Formula & Space group & Case & Method & Remark & Result \\
\hline
A15 V$_3$Ir & Pm$\bar{3}$n & (110)-plane biaxial strain: +1.2% & r²SCAN & doubtful & near-Fermi-level density of states (DOS, window half-width ≈ 0.2 eV) 0.604 states/eV per atom \\
Ni-Ag-In-Bi compound Ni$_2$Ag$_2$In$_5$Bi & P3m1 & (0001) plane strained biaxially by +3%, remaining dimensions unchanged & AM05 & - & near-Fermi-level density of states (DOS, window half-width ≈ 0.2 eV) 0.500 states/eV per atom \\
Nd-Rh-Al compound Nd$_2$Rh$_2$Al & Immm & pressure: 5 GPa & r²SCAN & - & near-Fermi-level density of states (DOS, window half-width ≈ 0.2 eV) 0.840 states/eV per atom; spin polarization near the Fermi level 29.28 %; highest spin moment of any atom 2.823 μ_B \\
cerium disilicide (CeSi$_2$) & I4$_1$/amd & - & PBEsol+U & - & near-Fermi-level density of states (DOS, window half-width ≈ 0.2 eV) 1.593 states/eV per atom \\
NiAs-type niobium monosulfide & - & -3% [1$\bar{1}$00] uniaxial strain & DFT-LDA & - & near-Fermi-level density of states (DOS, window half-width ≈ 0.2 eV) 0.669 states/eV per atom; mean Fermi velocity ⟨v$_F$⟩ 5.158 10⁵ m/s \\
manganese cobalt germanide Mn$_2$CoGe & P4/mmm & (001)-plane biaxial strain: +1.5% & GGA-PBEsol & - & near-Fermi-level density of states (DOS, window half-width ≈ 0.2 eV) 0.823 states/eV per atom; mean Fermi velocity ⟨v$_F$⟩ 2.215 10⁵ m/s; spin polarization near the Fermi level -25.86 %; highest spin moment of any atom 2.232 μ_B; M$_{orb}$ for the most magnetic atomic species 0.020 μ_B; energy relative to the unstrained structure 4.342 meV per atom \\
TaZnCd2In3 & C2/m, monoclinic & - & GGA-PBEsol & - & near-Fermi-level density of states (DOS, window half-width ≈ 0.2 eV) 0.259 states/eV per atom \\
Ta4Al3 & I4/mmm & - & r²SCAN & - & near-Fermi-level density of states (DOS, window half-width ≈ 0.2 eV) 0.581 states/eV per atom \\
Sr-Ag compound Sr$_5$Ag & P4/mmm & - & r²SCAN & - & near-Fermi-level density of states (DOS, window half-width ≈ 0.2 eV) 1.078 states/eV per atom \\
RhAgCu2 & Pmm2 & - & r2SCAN+SOC & - & near-Fermi-level density of states (DOS, window half-width ≈ 0.2 eV) 0.665 states/eV per atom \\
P1 Se5 Zr4 & C2/m & (001)-plane biaxial strain: +0.8% & GFN1-xTB (tight binding) & - & near-Fermi-level density of states (DOS, window half-width ≈ 0.2 eV) 3.675 states/eV per atom; energy relative to the unstrained structure 0.827 meV per atom; half-trace of the in-plane stress tensor (compression negative) 0.419 GPa \\
Mn-Fe-Co-Pt compound MnFe$_4$Co$_2$Pt & I4/mmm & in the MnFe$_4$Co$_2$Ni lattice & rVV10 & - & near-Fermi-level density of states (DOS, window half-width ≈ 0.2 eV) 0.989 states/eV per atom; spin polarization near the Fermi level -34.11 %; highest spin moment of any atom 2.652 μ_B; M$_{orb}$ for the most magnetic atomic species 0.061 μ_B \\
Ce-Ni-Al compound CeNiAl$_2$ & Cmcm & - & mBEEF & - & near-Fermi-level density of states (DOS, window half-width ≈ 0.2 eV) 1.028 states/eV per atom; spin polarization near the Fermi level 43.31 %; highest spin moment of any atom 0.848 μ_B \\
scandium zirconium nitride ScZrN$_2$ & P4/mmm & - & WC & - & near-Fermi-level density of states (DOS, window half-width ≈ 0.2 eV) 0.225 states/eV per atom; mean Fermi velocity ⟨v$_F$⟩ 8.637 10⁵ m/s \\
W-Rh compound WRh$_3$ & Pm$\bar{3}$m & - & rev-vdW-DF2 & - & near-Fermi-level density of states (DOS, window half-width ≈ 0.2 eV) 0.771 states/eV per atom; mean Fermi velocity ⟨v$_F$⟩ 3.825 10⁵ m/s \\
Ti4PtGa & I422 & - & MGGAC & - & near-Fermi-level density of states (DOS, window half-width ≈ 0.2 eV) 1.200 states/eV per atom \\
In3LaAs2 & P-3m1 & on the lattice of Li3LaAs2 & GGA-PBEsol & - & near-Fermi-level density of states (DOS, window half-width ≈ 0.2 eV) 0.564 states/eV per atom \\
W-Pt-Al compound W$_2$PtAl$_3$ & R$\bar{3}$m & - & DFT-LDA & - & near-Fermi-level density of states (DOS, window half-width ≈ 0.2 eV) 0.504 states/eV per atom \\
molybdenum trichloride (MoCl$_3$) & Pm$\bar{3}$m & pressure: 1.5 GPa & DFT-LDA & - & near-Fermi-level density of states (DOS, window half-width ≈ 0.2 eV) 1.053 states/eV per atom; mean Fermi velocity ⟨v$_F$⟩ 4.308 10⁵ m/s \\
NaCl-type gallium telluride & - & +0.75% [001] uniaxial strain & r²SCAN & - & near-Fermi-level density of states (DOS, window half-width ≈ 0.2 eV) 0.396 states/eV per atom; mean Fermi velocity ⟨v$_F$⟩ 11.34 10⁵ m/s; energy relative to the unstrained structure 0.116 meV per atom; σ$_{uniaxial}$ (tensile > 0) 0.396 GPa \\
Ti-Pt-Al compound TiPt$_3$Al$_5$ & Imm2 & - & GGA-PBEsol & - & near-Fermi-level density of states (DOS, window half-width ≈ 0.2 eV) 0.586 states/eV per atom \\
Ag-Cu compound AgCu & P4/mmm & - & MN12-SX & - & near-Fermi-level density of states (DOS, window half-width ≈ 0.2 eV) 0.230 states/eV per atom \\
tin selenide SnSe$_3$ & P4/nmm & - & r2SCAN-L & doubtful: it relaxed to a cell whose proportions differ from the given one's by over 8% & near-Fermi-level density of states (DOS, window half-width ≈ 0.2 eV) 0.360 states/eV per atom \\
Cd-Pd-Ga-Al compound Cd$_4$Pd$_2$GaAl & P$\bar{6}$m2 & - & r²SCAN & - & near-Fermi-level density of states (DOS, window half-width ≈ 0.2 eV) 0.212 states/eV per atom \\
Pt-Pd-Al compound PtPd$_2$Al & Fmmm & +2% [100] uniaxial strain & GGA-PBEsol & - & near-Fermi-level density of states (DOS, window half-width ≈ 0.2 eV) 0.533 states/eV per atom; energy relative to the unstrained structure 0.451 meV per atom; σ$_{uniaxial}$ (tensile > 0) 0.814 GPa \\
tetragonal BaNi$_2$As$_2$ & - & - & AM05 & - & near-Fermi-level density of states (DOS, window half-width ≈ 0.2 eV) 0.751 states/eV per atom \\
zirconium diselenide (ZrSe$_2$) & R3m & in the MoSe$_2$ lattice & rVV10 & - & near-Fermi-level density of states (DOS, window half-width ≈ 0.2 eV) 0.498 states/eV per atom; mean Fermi velocity ⟨v$_F$⟩ 2.772 10⁵ m/s \\
manganese zinc nitride Mn$_2$Zn$_2$N & P4/mmm & - & WC & - & near-Fermi-level density of states (DOS, window half-width ≈ 0.2 eV) 0.633 states/eV per atom; spin polarization near the Fermi level -32.17 %; highest spin moment of any atom 3.270 μ_B; E$_{MCA}$ (positive: easy axis, negative: easy plane) 0.072 meV per atom; MCA energy density (+ easy axis, − easy plane) 0.951 MJ/m³; M$_{orb}$ for the most magnetic atomic species 0.029 μ_B \\
W-Mo compound W$_3$Mo$_5$ & Imm2 & in the Nb$_3$Mo$_5$ lattice & HSE & - & near-Fermi-level density of states (DOS, window half-width ≈ 0.2 eV) 0.411 states/eV per atom \\
Mg-Pd-Al compound MgPd$_5$Al$_4$ & P4/mmm & (100)-plane biaxial strain: -2% & r²SCAN & - & near-Fermi-level density of states (DOS, window half-width ≈ 0.2 eV) 0.325 states/eV per atom; half-trace of the in-plane stress tensor (compression negative) -2.966 GPa \\
chromium tungsten nitride CrWN$_2$ & Pmm2 & (001)-plane biaxial strain: +1.6% & AM05 & - & near-Fermi-level density of states (DOS, window half-width ≈ 0.2 eV) 0.662 states/eV per atom; mean Fermi velocity ⟨v$_F$⟩ 3.241 10⁵ m/s \\
Nb-W-Pd compound Nb$_6$WPd & I4/mmm & - & AM05 & - & near-Fermi-level density of states (DOS, window half-width ≈ 0.2 eV) 0.767 states/eV per atom \\